4H-SiC (P63mc), interstitial Pt | HSE06 (remark: a lower state may be missing; a further charge may be stable; this method missed its lab check) | upper limit of the stable charge-state range: 2 e | lowest stable defect charge state: 0.00 e
monoclinic HfZrO₄ (#4), yttrium substitutional on zirconium, an ordered alloy | r2SCAN with HSE06 band edges (remark: the carriers may be the host's own; a charge may not be stable; this method missed its lab check) | upper limit of the stable charge-state range: 1 e
diamond-cubic Ge (Fd-3m), Ga on Ge's site | HSE06 (remark: this method missed its lab check) | upper limit of the stable charge-state range: 0.00 e | lowest stable defect charge state: -1 e
hexagonal BN, molybdenum substitutional on boron | DD-RSH-CAM | upper limit of the stable charge-state range: 2 e | lowest stable defect charge state: -2 e
zinc blende GeSi, indium substitutional on germanium | DD-RSH-CAM (remark: a further charge may be stable; this method missed its lab check) | upper limit of the stable charge-state range: 0.00 e | lowest stable defect charge state: -1 e
cubic perovskite SrTiO₃, boron substitutional on titanium | DD-RSH-CAM (remark: this method missed its lab check) | upper limit of the stable charge-state range: 3 e | lowest stable defect charge state: -1 e
AlAs, hydrogen substitutional on arsenic | DD-RSH-CAM | upper limit of the stable charge-state range: 2 e
monoclinic ZrO₂, argon in an interstitial position | HSE06 (remark: the carriers may be the host's own; a lower state may be missing; this method missed its lab check) | upper limit of the stable charge-state range: 2 e | lowest stable defect charge state: -1 e